First-principles data

| Compound | Space group | Case | Functional | Result |
|---|---|---|---|---|
| orthorhombic Ba2Mn2FeCoP4 | C222, No. 21 | P = 3 GPa | r2SCAN+SOC | DOS within ~0.2 eV of E_F 0.654 states/eV per atom |
| tetragonal Pb4CGe3 | P-4m2, No. 115 | under biaxial strain of +3% in the (001) plane, other dimensions fixed | r²SCAN | DOS within ~0.2 eV of E_F 0.256 states/eV per atom; elastic strain energy 16.28 meV/atom; half-trace of the in-plane stress tensor (compression negative) 2.829 GPa |